Computed values

[PBEsol] Ni2PtZr2 (space group No. 127), (100) slab, 10.3 Å slab: mean density of states in a window of roughly ±0.2 eV centred on EF = 0.743 states/eV per atom
[r2SCAN] hexagonal tantalum disilicide, substitutional gold on the tantalum site, 5.56% Au substitution: lattice parameter a = 4.772 Å, lattice parameter c = 6.592 Å, mean dopant–neighbour distance over the 10 closest atoms = 2.772 Å, relative variation of the volume per atom = 0.369 %
[BEEF-vdW] aluminum vanadate (space group No. 12) (remark: doubtful): average electron effective mass = 3.11 mₑ
[r2SCAN+rVV10+SOC] ordered Cd0.2Hg0.8Te (space group No. 8), substitutional indium on the mercury site (site 2 of 2), sublattice concentration 1/12 (remark: doubtful): substitutional energy = 0.07 eV
[r2SCAN] Ga6InAl5O18 (space group No. 1): average electron effective mass = 0.44 mₑ
[HSE06] WNbV2Te8 (space group No. 25) (remark: doubtful: the cells may be in different spin or electronic states, so their differences needn't come from the stated change): net magnetization = 0.11 μB per atom
[PBEsol] KLiSeO4 (space group Imm2): atomic volume = 18.7 Å³ per atom
[r2SCAN+D3(BJ)-ATM] PtZrSSe3 (space group No. 6), 2D sheet, number of layers: 3: computed Eg = 0.51 eV
[r2SCAN] Hg2AuAgS2 (space group No. 2): Voigt–Reuss–Hill shear modulus = 5.91 GPa, Young's modulus E in the Hill approximation = 16.58 GPa, Poisson's ratio (Voigt–Reuss–Hill average) = 0.403, longitudinal sound velocity vl (polycrystalline) = 2.038 km/s, vt (polycrystal) = 0.822 km/s, ΘD (elastic) = 95.58 K
[HSE06] CuY3GeS7 (space group No. 173), substitutional selenium on the sulfur site (site 2 of 3), sublattice concentration 1/28: lattice parameter a = 9.835 Å, lattice parameter c = 5.867 Å, average distance from the dopant atom to the nearest neighboring atom = 2.339 Å, relative variation of the volume per atom = 0.633 %
[MS2] Pb2IrCoNb2 (space group No. 115): NbIrPb–NbCoPb mixing energy (F-43m endmembers as reference) = 14.00 meV per atom
[PBEsol] HgCd5SSe5 (space group No. 146), neutral hydrogen in an interstitial position, 24-atom supercell (remark: doubtful: the moment doesn't fit the electron count, so bands are partly filled on this k-mesh): computed largest gap near EF = 0.203 eV, computed HOMO-LUMO gap = 0.000 eV
[PBEsol] Ga4N3P (space group No. 160), (11-20) slab, 5.0 Å slab: CBM depth below vacuum = 4.41 eV
[r2SCAN] GaKSb4 (space group No. 62): computed largest gap near EF = 0.567 eV, computed HOMO-LUMO gap = 0.567 eV
[HSE06] L12 titanium trialuminide (space group No. 221), substitutional cadmium on the titanium site, 11.1% Cd substitution: mean density of states in a window of roughly ±0.4 eV centred on EF = 0.371 states/eV per atom
[MACE-MPA-0 (machine-learned potential)] ordered In0.4Ga0.6P0.8As0.2 (space group No. 44), (100) slab, 8.0 Å slab: specific surface energy = 0.59 J/m²
[GAM] Ti4AlC2S (space group P-6m2): mean density of states in a window of roughly ±0.2 eV centred on EF = 0.273 states/eV per atom
[PBEsol] GaCuOS (space group No. 14): wavenumber of the lowest-lying optical phonon at the Brillouin zone centre (negative if imaginary) = -54.06 1/cm
[WC] Sn2Pd3S2 (space group No. 199), neutral tin self-interstitial, relative to the pure elements, supercell of 28 atoms (remark: doubtful: it includes the strain energy of another functional's geometry): defect formation enthalpy ΔHf = 1.37 eV
[HISS] Mo5WTiTa (space group No. 131) (remark: doubtful: it includes the strain energy of another functional's geometry): TaW2Mo5–TaTi2Mo5 mixing energy (P42/mmc endmembers as reference) = -39.91 meV per atom
[PBEsol] Zn2Ni4La (space group No. 139): bulk modulus = 131 GPa
[HSE06] ordered Zr0.5Ti2.5GaC (space group No. 38): computed Eg = 0.00 eV
[r2SCAN] ordered Ga0.5Al0.5Sb (space group No. 31), (100) slab, 8.7 Å slab: CBM depth below vacuum = 3.83 eV
[PBEsol] Ir2FeTi3 (space group No. 123), (110) slab, 8.2 Å slab: mean density of states in a window of roughly ±0.2 eV centred on EF = 0.764 states/eV per atom, spin polarization ratio near the Fermi energy = -12.80 %, largest atomic spin magnetic moment = 0.815 μB